According to DD-RSH-CAM, interstitial H in Bi2Ti2O7 in C2/m has a donor ionization energy (+1/0) of 0.93 eV and an acceptor level (0/−1) below Ec of 0.42 eV.
At the r2SCAN with HSE06 band edges level, PtBi2 on Ge(111) (remark: this method failed its lab check) shows a barrier height ΦBp of 0.00 eV.
At the r2SCAN + spin-orbit coupling level, VPd₅ in Cmmm shows a V orbital moment for magnetization along the c axis of 0.020 Bohr magnetons and a V orbital moment for magnetization along [1 0.56 0] of 0.014 Bohr magnetons.
At the r²SCAN level, NiIrVS₄ in Imma shows an Ir-site Vzz of -7.00 ×10²¹ V/m² and an electric field gradient asymmetry η at the iridium nucleus of 0.00.
According to r2SCAN with HSE06 band edges, Cl on O's site in In7GaO12 in C2/c (site 8f at 0.13 0.37 0.04, in the growth that favours it most) (remark: further charges may be stable) has a ΔHf (EF = E_VBM + Eg/2) of 0.11 eV.
At the r2SCAN + spin-orbit coupling level, FeRh₄Zn₃ in Pmmm shows an orbital moment of Fe for a-axis magnetisation of 0.059 Bohr magnetons and a Fe orbital moment for magnetization along the c axis of 0.054 Bohr magnetons.
At the r2SCAN with HSE06 band edges level, Cl on O's site in Zn3Mo2O9 in P21/m (site 2e at 0.58 0.25 0.16) shows an unpaired electron count at charge -1 of 0.00.
At the r2SCAN+U level, EuCd₂P₂ in P-3m1 shows a paramagnetic Curie–Weiss temperature of 14 K.
According to r²SCAN, Mg₃Si₉B₃₆C in R3m (300 K) has a phononic part of the thermal conductivity for heat flow along the crystallographic a axis of 2.5 W/m·K, a b-axis lattice thermal conductivity of 2.5 W/m·K and a lattice thermal conductivity along the c axis of 1.9 W/m·K.
According to r2SCAN + spin-orbit coupling, CaFeNiAs₂ in I-4m2 has a Fe orbital moment for magnetization along the c axis of 0.049 Bohr magnetons, a Fe orbital moment for magnetization along [110] of 0.061 Bohr magnetons and a Ni orbital moment for magnetization along [110] of -0.006 Bohr magnetons.
According to r²SCAN, Y₆RuSn₂ in P-62m has a mean Ru spin moment together with the spin it induces in its surroundings of 0.22 Bohr magnetons.
At the r2SCAN with HSE06 band edges level, the interface between Ta and AlGaAs₂(110) (remark: this method failed a lab check: a barrier's change between two contacts on one III–V crystal; this method failed a lab check: a barrier's change between two nitrides or other such compounds on Si or Ge) shows a barrier height ΦBn of 0.84 eV and a barrier height ΦBp of 0.90 eV.
At the r2SCAN+rVV10 with HSE06 band edges level, the Bi₂Te₃(0001) (R-3m)/AgInTe₂(110) (I-42d) heterointerface shows a valence band offset ΔEv (positive if lower in AgInTe₂) of -0.05 eV and a conduction band offset ΔEc (positive if lower in AgInTe₂) of -0.77 eV.
At the r²SCAN level, Cu2AuAl in I4/mmm shows an Au quadrupolar coupling magnitude of 238 MHz and a highest ν_NQR(Au) of 119 MHz.
According to r2SCAN+U, HgNiO₂ in R-3m has a Hg-site Vzz of -74.1 ×10²¹ V/m², an electric field gradient asymmetry η at the mercury nucleus of 0.00, a Hg quadrupolar coupling magnitude of 694 MHz and a highest ν_NQR(Hg) of 347 MHz.
At the HSE06 + spin-orbit coupling level, Ti₂Pt₂GaSb in I-42d shows an undoped Seebeck coefficient at 600 K in the density-of-states scattering model of -103 uV/K and an undoped Seebeck coefficient at 900 K in the density-of-states scattering model of -29 uV/K.